LiTiPb<sub>2</sub>O<sub>6</sub> (R3) by MS-B86bl (remark: doubtful: it includes the strain energy of another functional's geometry) -> E<sub>form</sub> -1.54 eV per atom
MgCoGe (P4/nmm) by DFT-r2SCAN -> density of states within about 0.2 eV of the Fermi energy 0.480 states/eV per atom, G<sub>H</sub> 58.38 GPa, Hill-averaged Young's modulus 147.5 GPa, elastic stiffness c11 194.7 GPa, elastic stiffness c12 64.50 GPa, elastic stiffness c13 61.28 GPa
V<sub>6</sub>NO (R-3) by RPA@PBEsol (remark: doubtful: it includes the strain energy of another functional's geometry) -> E<sub>form</sub> -0.82 eV per atom
Ta5Os (P4/mmm) by MACE-MPA-0 (machine-learned potential) -> elastic stiffness c44 77.89 GPa, Poisson's ratio (Voigt–Reuss–Hill average) 0.373, isotropic aggregate V<sub>P</sub> 4.561 km s⁻¹, aggregate shear-wave velocity V<sub>S</sub> 2.050 km s⁻¹, θ<sub>D</sub> from elastic constants 265.3 K